Computed values

- 4H-silicon carbide [No. 186], Ti interstitial (Ti(i)), 4H polytype, charge +1, spin 3/2, about C3v symmetry, nucleus: C with 4 Si at 1.88 to 1.89 Å, 5.0 Å from the atom with the most spin, mean of 3 alike: HSE carbon-13 contact hyperfine coupling 4.55 MHz, anisotropic ¹³C HFC A_aniso (A∥ = A_iso + 2A_aniso) 0.28 MHz, net spin within the atom's Voronoi cell 0.008 electrons, l = 0 projected spin population in the atom's PAW sphere 0.002 electrons, PAW-sphere p spin population of the atom 0.003 electrons